Q: What does hybrid DFT (HSE06) give for a (010)-oriented surface of monoclinic ordered Mg0.5Cd0.25Hg0.25Se in Cm, No. 8 (4.3 Å film)?
A: The electron affinity (EA) is 3.5 eV.

Task: estimate the DFT-LDA result for a (001)-oriented surface of monoclinic MgY2F8 in C2/m, No. 12 (12.9 Å film).
Answer: electron affinity (EA) 1.7 eV